DFT results

* a-Si3N4 slab terminated by NH2 (4.3 nm⁻²) and NH (4.3 nm⁻²), reaction [C4H11N]* + MoO2Cl2 → [C4H11N]·MoO2Cl2 at a full inhibitor layer of butylamine (bound by BuNH2 → C4H11N*; 1.7 per nm²), less one molecule per cell,, 1.16 nm² cell, gas at 10 Pa: transition-state theory on optB88-vdW//r2SCAN+rVV10 (remark: not checked against measurements; its edge-sharing tetrahedra may be unusually reactive; one patch of a glass that a learned potential made; the reference layer relaxed to a lower form; the slab has a lower form; with estimated vibrations) common logarithm of the net per-site reaction rate in s⁻¹ at 250 °C, competition from other reactions ignored -5.3, common logarithm of the net per-site reaction rate in s⁻¹ at 400 °C, competition from other reactions ignored -2.9, common logarithm of the net per-site reaction rate in s⁻¹ at 550 °C, competition from other reactions ignored -2.4
* alpha-Al2O3 (R-3c, rhombohedral), H_i-Ca_Al pair, charge 0, C1 symmetry, local vibrational mode: the highest of 2, mainly a stretch of O-H: RPBE at r2SCAN's lattice harm. freq. 3290 cm⁻¹
* rhombohedral BaTiO3, point defect Cu_Ba: r²SCAN Q_Bader(Cu), q = +1 1.27 e, Q_Bader(Cu), q = 0 1.12 e, Q_Bader(Cu), q = -1 0.80 e
* aqueous cleavage of the Si-O bond of Si(OH)3-OPO(OH)2 (a cluster model of phosphosilicate glass) by F⁻, 3 further explicit waters, etchant at 1 mol/L, associative path: LC-ωPBE-D3(BJ)/SMD//B3LYP-D4 (remark: this method missed its lab check) overall free-energy barrier ΔG‡ (25 °C, largest climb from the reactants or any earlier minimum) 29.8 kJ/mol, log₁₀(k_TST/s⁻¹) per bond (25 °C, [etchant] = 1 M) 7.6
* CaSi2 (R-3m, rhombohedral), silicon-on-calcium-site plus calcium monovacancy pair: r²SCAN (remark: not checked against measurements) pair binding energy (Ca vacancy and Si on Ca's site, positive = bound) 0.18 eV
* w-Al0.574Zn0.213Ti0.213N with a 180° domain wall on (10-10), the zigzag inversion boundary IDB*, one random arrangement of 216 sites: r2SCAN+rVV10 unit-cell edge a of a single domain 3.179 Å, unit-cell parameter c in the single-domain state 5.039 Å
* SiC (polytype 3C, space group F-43m, dopant Sb, Si-site dopant occupancy 6.25%, concentration 3.0×10²¹ cm⁻³), periodic array of neutral dopants, at the undoped r2SCAN lattice, no spin-orbit coupling: r²SCAN (remark: not checked against measurements) number of conduction-band electrons per donor 1
* monoclinic ZrO2 (P21/c) alloyed with Al and V at 9.38% and 9.38% of the metal sites, respectively, stress-free, one quasi-random Zr26Al3V3O64 cell: r2SCAN+rVV10 (remark: not checked against measurements) BH 190 GPa, arithmetic mean of the Voigt and Reuss shear moduli 80 GPa
* reaction Ir(hfac)* → Ir(CF3C(O)CC(CF3)O)* + H* on Ir(211), hfac: hexafluoroacetylacetonate: RPBE//rev-vdW-DF2 (remark: this method puts whole depositions too far uphill) reaction energy E_rxn, non-interacting separate adsorbates -0.29 eV
* elementary step SiClN(C(CH3)(NCH3))(CH3)* → SiN(C(CH3)(NCH3))(CH3)* + Cl* on CoSi(100) with mixed Co/Si termination: rev-vdW-DF2 (remark: not checked against measurements) reaction energy E_rxn, non-interacting separate adsorbates 0.18 eV
* amorphous In-Ga-O with In:Ga = 1:2, Ga atom (bonded to 6 O at 1.87 to 2.13 Å), defect-free, quenched sample 2: r²SCAN (remark: such values missed their lab check; a learned potential made the glass) ⁷¹Ga quadrupolar coupling constant C_Q -24.8 MHz, asymmetry parameter of the nuclear quadrupole interaction 0.25
* 5-layer stack of WSe2 in AbA BcB CbC AcA CbC stacking, sites lettered from the bottom, anions in capitals: r2SCAN+rVV10 (remark: not checked against measurements) average electrostatic potential at the atoms of layer 2 relative to those of layer 1 (layers numbered from the bottom) -39.5 mV, interlayer charge transfer (electrons moving from layer 1 up to layer 2) 1.34 ×10¹² cm⁻², average electrostatic potential at the atoms of layer 3 relative to those of layer 2 (layers numbered from the bottom) 0.2 mV, interlayer charge transfer (electrons moving from layer 2 up to layer 3) 0.00 ×10¹² cm⁻², average electrostatic potential at the atoms of layer 4 relative to those of layer 3 (layers numbered from the bottom) 46.9 mV, interlayer charge transfer (electrons moving from layer 3 up to layer 4) -1.46 ×10¹² cm⁻²
* Mo(C6H6)* dissociation into Mo* and C6H6* on O-precovered Mo(110) (10.7 O/nm²), 1.12 nm² cell: optB88-vdW//rev-vdW-DF2 (remark: this method puts whole depositions too far uphill; the layer rearranges into a higher form than its reference, and a lower one may exist; the layer has a lower arrangement that the search missed) reaction energy E_rxn, non-interacting separate adsorbates 1.01 eV
* (110)-oriented silicon with hydrogen surface termination outside the reaction site, band of the Si-H stretch of SiH bonded to three Si (one mode per cell) at the reacting site before the step SbH3(g) → SbH2* + H* (at two bonded surface atoms (bare Si and bare Si)), 1.3 nm² cell: r2SCAN+rVV10 harm. freq. 2157 cm⁻¹, anharmonic wavenumber estimated from a Morse potential 2077 cm⁻¹, harmonic vibrational frequency upon H-to-D isotopic substitution 1551 cm⁻¹
* aqueous-phase reaction in which peroxyacetic acid oxidizes the Si–H bond of the silicon model cluster Si(SiH3)3–H, 3 further explicit waters, etchant at 1 mol/L, one-step oxidation: ωB97M-V/SMD//B3LYP-D4 (remark: this method missed its lab check) electronic energy of the entrance-channel complex relative to the separated-reactant asymptote -29.7 kJ/mol, electronic energy of the product complex relative to the isolated reactants -443.7 kJ/mol
* gaseous tris(acetylacetonato)rhodium (Rh(acac)3), C atom (bonded to 3 H and C; one of 6 alike), isolated molecule: r2SCAN+rVV10 bond distance R(C–H) 1.09 Å, bond distance R(C–C) 1.50 Å
* cation–anion co-doped tetragonal ZrO2 (P42/nmc) with Sc on 6.25% of cation sites and F on 3.12% of anion sites, stress-free, one quasi-random Zr30Sc2O62F2 cell: r²SCAN (remark: not checked against measurements) pseudocubic short-axis length 5.095 Å, intermediate pseudocubic lattice parameter 5.095 Å, long-axis lattice parameter of the pseudocubic cell 5.226 Å
* bare TiN(100), Mo atom (in Cl4Mo; bonded to 4 Cl, and to N of the surface) of the adsorbed product of the step MoCl5 → MoCl4* + Cl*, coverage 0.86 per nm²: r2SCAN ΔSCF on r2SCAN+rVV10 geometries (remark: not checked against measurements; the product may have lower forms; about the mean of a spin-split line; less sure for a transition metal in a compound) Mo 3d5/2 core-level shift vs. Mo bonded to 6 C in gaseous molybdenum hexacarbonyl (adsorbate-free surface work function added) -3.89 eV, initial-state part of the Mo 3d5/2 shift (relative to Mo bonded to 6 C in gaseous hexacarbonylmolybdenum, after adding the adsorbate-free surface's work function) -0.58 eV, final-state (screening) part of the Mo 3d5/2 shift (relative to Mo bonded to 6 C in gaseous hexacarbonylmolybdenum, after adding the adsorbate-free surface's work function) -3.31 eV
* gas-phase dissociative electron attachment e⁻ + CuH(hfac) → CuH⁻ + hfac, hfac: hexafluoroacetylacetonato: ωB97M-V//ωB97X-D3(BJ) (remark: not checked against measurements) thermochemical onset at 0 K 2.40 eV
* S_ad on RuAl(100) (Al termination), 1.4 S atoms/nm², most stable site: rev-vdW-DF2 signed vertical distance of S above the clean slab's top atoms 1.44 Å, S–Al nearest-neighbour distance 2.53 Å, S–Ru nearest-neighbour distance 2.76 Å, QTAIM charge of S -1.41 e
* clean NiAl(110), S atom (bonded to C, and to Al and Ni of the surface) of intact adsorbed COS, coverage 1.08 per nm²: r2SCAN on r2SCAN+rVV10 geometries (remark: at best metastable, as a reacted form is lower) Bader atomic charge q(S) in the electronic ground state -0.51 e, Q_Bader of S (final state, incl. core-hole charge) -0.42 e, extra electrons in the adsorbate's Bader volumes with the core hole relative to the ground state (overestimate of charge transfer) 0.74
* gaseous IrHCl, name: chlorohydridoiridium: B2GP-PLYP-D3(BJ)//ωB97X-D3(BJ) (remark: not checked against measurements; not a one-electron transition, so may not be a spectrum's first strong band) vertical EA 1.70 eV
* clean (10-10) face of InN, reaction B(C2H5)3(g) → B(C2H5)2* + C2H5* (dissociative adsorption; B(C2H5)2 goes to the N atom and C2H5 to the In atom) at two bonded surface atoms (bare In and bare N), 1.61 nm² cell: HSE06-D3(BJ)//r2SCAN+rVV10 (remark: r2SCAN+rVV10 missed its lab check on barriers) activation barrier relative to the adsorbed state 0.26 eV, transition-state energy relative to the separated reactants -1.75 eV, reverse barrier 1.35 eV
* RuO/RuSi(110) (CsCl-type, Ru/Si-terminated): rev-vdW-DF2 (remark: this method missed its lab check) formation energy, ΔE_form, using solid Ru, H2O gas and H2 gas as references 1.87 eV
* gas-phase reaction In(nPr)Cl2 → InCl2 + nPr: PBE0-D3(BJ) In-C bond distance to the departing ligand in the reactant complex 2.147 Å, total Wiberg-Mayer bond index to the leaving ligand 0.85, relaxed bond force constant k_relaxed for the bond that dissociates 187 N/m, total Bader charge of the departing ligand in the reactant complex -0.22 e, electronic dissociation energy to unrelaxed fragments 279 kJ/mol
* O at the coincidence interface of Mo(110) with N-terminated WC-type TaN(0001), one solute atom per 1.05 nm², matched at 15:14 surface cells, rotated by 0.4°, TaN strained by 1.4% and -0.7%: GGA-PBEsol (remark: the same calculation in r2SCAN missed its lab check; an idealized interface, with no sites tried inside the TaN; the fracture surfaces are metastable) free-surface minus interface segregation energy per solute atom (Rice-Wang, negative = embrittling), with the solute on the Mo fracture surface -2.39 eV
* dissociative electron capture by gaseous WHF2 to give WHF⁻ and atomic fluorine: ωB97M-V//ωB97X-D3(BJ) (remark: not checked against measurements; a ground state's spin is unsure) thermochemical onset at 0 K 4.64 eV
* NbN (P-6m2), Al migration by the interstitial mechanism: r²SCAN QTAIM (Bader) net atomic charge of Al at the saddle point 1.84 e, local magnetic moment on Al in the transition state 0.0 Bohr magnetons, relaxation volume ΔV_rel at the transition state 22.1 Å^3, shortest Al-N interatomic distance at the saddle point 1.77 Å, shortest Al-Nb interatomic distance at the saddle point 2.28 Å
* an O vacancy with added F near the interface of amorphous Al2O3 on amorphous InGaZnO4, 6.4 Å into the amorphous InGaZnO4 from interface 1: r²SCAN (remark: one site in one model; the defect moves or rebonds away from this site; a lower structure may be missing; not checked against measurements) F dissociation energy to interstitial F 6.3 Å into a-InGaZnO4, EF at the VBM of a-InGaZnO4 -0.33 eV, binding energy (positive if bound) relative to interstitial F 6.3 Å into the amorphous InGaZnO4, Fermi level at mid-gap of amorphous InGaZnO4 0.45 eV
* near-interface Ge dangling-bond defect backed by one Ge and two Si at SiO2 on relaxed Si0.5Ge0.5(001), 0.9 Å into the Si0.5Ge0.5 from interface 1, Fermi level at the VBM of Si0.5Ge0.5, against H2 molecules: HISS (remark: one site in one model; not checked against measurements) defect formation energy from the H-passivated site, charge state +1 1.39 eV, defect formation energy from the H-passivated site, charge state 0 1.07 eV, defect formation energy from the H-passivated site, charge state -1 1.67 eV
* gas-phase protolysis Ni(CH2CHCH2)Cp + HCl → Ni(CH2CHCH2)Cl + CpH: ωB97M-V on a saddle from the learned potential OrbMol-v2 (remark: not checked against measurements; DFT didn't confirm this saddle) Eel(TS) − ΣE_el(isolated reactants) for the singlet path 63.1 kJ/mol
* amorphous-phase In2O3, O atom (bonded to 3 In; 3.42 Å from the defect) at interstitial H (charge +1; as a hydroxyl; nearest metals In at 2.5 Å, In at 2.6 Å, In at 2.7 Å, In at 2.8 Å and In at 3.0 Å): LAK on r2SCAN geometries (remark: such values missed their lab check; a learned potential made the glass) oxygen-17 quadrupolar coupling C_Q 5.14 MHz